Calculated properties

GGA-PBE predicts that AuNi (No. 166) has an average DOS within approximately ±0.2 eV of the Fermi level of 1.219 states/eV per atom, a ⟨vF⟩ of 2.957 10⁵ m/s, a spin polarization ratio near the Fermi energy of -64.02 % and a max. atomic spin moment ms of 0.402 μB.
LDA gives Cu2ZnSnO4 (P4mm) an average DOS within approximately ±0.2 eV of the Fermi level of 0.313 states/eV per atom.
LDA gives AsBCa (No. 12) (ε_biax = -3.6% in the (001) plane) an average DOS within approximately ±0.2 eV of the Fermi level of 0.659 states/eV per atom.
SCAN predicts that GaPbV6 (No. 200) has an average DOS within approximately ±0.2 eV of the Fermi level of 1.365 states/eV per atom, a spin polarization ratio near the Fermi energy of -43.53 % and a max. atomic spin moment ms of 0.308 μB.
r²SCAN predicts that MoCoSi (P-62m) (+1.5% uniaxial strain along [11-20]) has an average DOS within approximately ±0.2 eV of the Fermi level of 0.934 states/eV per atom.
PW91 gives PdPt3 (No. 166) an average DOS within approximately ±0.2 eV of the Fermi level of 1.781 states/eV per atom and a ⟨vF⟩ of 3.712 10⁵ m/s.
LDA gives CrHf2N5Ti2 (No. 44) an average DOS within approximately ±0.2 eV of the Fermi level of 0.426 states/eV per atom and a spin polarization ratio near the Fermi energy of 0.07 %.
GGA-PBE gives O4RuV (No. 65) an average DOS within approximately ±0.2 eV of the Fermi level of 0.622 states/eV per atom.